Simulation summary

| formula | symmetry | case | theory | result |
|---|---|---|---|---|
| double perovskite IrZnLa₂O₆ | - | (010) face, top layer a half-occupied layer of O, then a half-occupied layer of O, La, O, ZnIr, O, La, 2 O, 2 O and La | DFT (r2SCAN) | surface energy 1.4 J/m2 |
| MgCd$_{4}$S$_{5}$(01$\bar{1}$20) slab | R3m | top layer MgCd$_{4}$S$_{5}$, then MgCd$_{4}$S$_{5}$, from the bulk band edges | r2SCAN+rVV10 | ionization energy 6.2 eV |
| Mg$_{3}$HgTe$_{4}$ | P$\bar{4}$3m | nickel-for-magnesium substitution (Ni$_{\mathrm{Mg}}$) | r2SCAN+rVV10 with HSE06 band edges | emission width at 300 K (hole capture at charge -1) 0.26 eV |
| Sn$_{3}$(PO$_{4}$)$_{2}$(10$\bar{2}$) slab | P2$_{1}$/c | top layer O, then O and 2 Sn, from the bulk band edges | hybrid DFT (HSE06) | ionization energy 6.7 eV |